First-principles data

When the (11-20) face of indium manganese vanadium fluoride InMnVF$_{6}$ (P312) (film thickness 11.0 Å) is calculated with HISS (remark: doubtful: the cells may differ in a second way, such as a distortion that only some of them made, so their differences needn't come from the stated change), the calculated bandgap energy is 3.71 eV.
When S substituting for O (site 2 of 4) in CaSbO4 (P-1) (1 in 16) is calculated with HSE06 hybrid DFT, the a is 5.204 Å, the b-axis length is 5.615 Å, the unit-cell parameter c is 6.295 Å, the avg. dopant–NN distance is 2.318 Å and the change in cell volume per atom is 2.469 %.
We ran DFT (PBEsol) on the (100) surface of Ca4Pd2N (I4/mmm) (7.0 Å film) and found that its surface energy γ is 0.68 J/m^2.
We ran r2SCAN meta-GGA on a substitutional Ge impurity at the Sn site in thoreaulite (Ta$_{2}$SnO$_{6}$) (1/4 substitution) and found that its substitution energy E$_{sub}$ is 0.52 eV.